First-principles data

- SiI3N(C(CH3)(NCH3))(CH3) adsorbed on Ni-terminated δ-Ni2Si(100) (axes b < a < c): rev-vdW-DF2 (remark: a lower, chelated state may have been missed; some starts fell apart, so it may be short-lived) ΔE_ZPE,ads 0.02 eV, net adsorbate charge (Bader partitioning of the electron density) 0.07 e, work function shift on adsorption at 1 adsorbate per 1.57 nm² -0.99 eV, highest-frequency harmonic mode of the adsorbate 3047 cm⁻¹
- SiCl2 on the Si-terminated (111) surface of NiSi2: rev-vdW-DF2 ΔE_ZPE,ads 0.04 eV, net adsorbate charge (Bader partitioning of the electron density) -0.14 e, work function shift on adsorption at 1 adsorbate per 1.15 nm² 0.40 eV, highest-frequency harmonic mode of the adsorbate 498 cm⁻¹
- CH3Cl adsorbed on the Ir (111) facet: rev-vdW-DF2 ΔE_ZPE,ads 0.03 eV, net adsorbate charge (Bader partitioning of the electron density) 0.11 e, work function shift on adsorption at 1 adsorbate per 1.03 nm² -0.93 eV, highest-frequency harmonic mode of the adsorbate 3082 cm⁻¹
- NbF5 on the Si-terminated (10-12) surface of NbSi2: rev-vdW-DF2 ΔE_ZPE,ads 0 eV, net adsorbate charge (Bader partitioning of the electron density) -2.00 e, work function shift on adsorption at 1 adsorbate per 1.53 nm² 0.15 eV, highest-frequency harmonic mode of the adsorbate 611 cm⁻¹
- RhCl3 adsorbed on the Rh (211) facet: rev-vdW-DF2 (remark: some starts fell apart, so it may be short-lived) ΔE_ZPE,ads 0.02 eV, net adsorbate charge (Bader partitioning of the electron density) -0.84 e, work function shift on adsorption at 1 adsorbate per 1.07 nm² 0.23 eV, highest-frequency harmonic mode of the adsorbate 240 cm⁻¹
- C2H2 adsorbed on Co(0001): rev-vdW-DF2 ΔE_ZPE,ads 0.05 eV, net adsorbate charge (Bader partitioning of the electron density) -0.72 e, work function shift on adsorption at 1 adsorbate per 0.85 nm² -0.48 eV, highest-frequency harmonic mode of the adsorbate 2985 cm⁻¹
- TaCl4 on the Al-terminated (110) surface of Al3Ta: rev-vdW-DF2 (remark: the program warned about an electronic state) ΔE_ZPE,ads 0.02 eV, net adsorbate charge (Bader partitioning of the electron density) -1.80 e, work function shift on adsorption at 1 adsorbate per 1.4 nm² 0.31 eV, highest-frequency harmonic mode of the adsorbate 282 cm⁻¹
- SiH3OH adsorbed on Si-terminated Mo3Si(110): rev-vdW-DF2 ΔE_ZPE,ads 0.02 eV, net adsorbate charge (Bader partitioning of the electron density) -0.32 e, work function shift on adsorption at 1 adsorbate per 1.35 nm² 0.20 eV, highest-frequency harmonic mode of the adsorbate 3684 cm⁻¹
- Al(EtCp)(CH3)2 adsorbed on Al-terminated RuAl(100): rev-vdW-DF2 ΔE_ZPE,ads -0.06 eV, net adsorbate charge (Bader partitioning of the electron density) -1.67 e, work function shift on adsorption at 1 adsorbate per 1.61 nm² 0.04 eV, highest-frequency harmonic mode of the adsorbate 3056 cm⁻¹
- AlF3 adsorbed on the Mo (110) facet: rev-vdW-DF2 ΔE_ZPE,ads 0.01 eV, net adsorbate charge (Bader partitioning of the electron density) -0.48 e, work function shift on adsorption at 1 adsorbate per 1.12 nm² 0.66 eV, highest-frequency harmonic mode of the adsorbate 823 cm⁻¹
- SiF2I2 on the silicon-terminated IrSi(011) surface, Miller index referred to axes b < a < c: rev-vdW-DF2 ΔE_ZPE,ads 0.01 eV, net adsorbate charge (Bader partitioning of the electron density) 0.06 e, work function shift on adsorption at 1 adsorbate per 1.57 nm² -0.08 eV, highest-frequency harmonic mode of the adsorbate 912 cm⁻¹
- AlH3(N(CH3)3)(ads) on Cu(111): rev-vdW-DF2 ΔE_ZPE,ads 0.03 eV, net adsorbate charge (Bader partitioning of the electron density) 0.32 e, work function shift on adsorption at 1 adsorbate per 0.9 nm² -1.83 eV, highest-frequency harmonic mode of the adsorbate 3043 cm⁻¹
- NH3 adsorbed on C54-TiSi2(111) with Si termination: rev-vdW-DF2 ΔE_ZPE,ads 0.11 eV, net adsorbate charge (Bader partitioning of the electron density) 0.04 e, work function shift on adsorption at 1 adsorbate per 1.36 nm² -0.55 eV, highest-frequency harmonic mode of the adsorbate 3436 cm⁻¹
- N(CH3)3 adsorbed on the Al-terminated θ-CuAl2(001) surface: rev-vdW-DF2 ΔE_ZPE,ads 0.07 eV, net adsorbate charge (Bader partitioning of the electron density) -0.11 e, work function shift on adsorption at 1 adsorbate per 1.46 nm² -0.78 eV, highest-frequency harmonic mode of the adsorbate 3029 cm⁻¹
- cyclo[C(CH2CH3)(SiCl3)CHCHCHCH] ring on the Ru/Si termination of CsCl-type RuSi(110): rev-vdW-DF2 ΔE_ZPE,ads -0.01 eV, net adsorbate charge (Bader partitioning of the electron density) -0.27 e, work function shift on adsorption at 1 adsorbate per 1.7 nm² -0.30 eV, highest-frequency harmonic mode of the adsorbate 3099 cm⁻¹
- SiF3CH3 adsorbed on Si-terminated tetragonal WSi2(112): rev-vdW-DF2 ΔE_ZPE,ads 0.01 eV, net adsorbate charge (Bader partitioning of the electron density) -0.06 e, work function shift on adsorption at 1 adsorbate per 1.24 nm² 0.12 eV, highest-frequency harmonic mode of the adsorbate 3035 cm⁻¹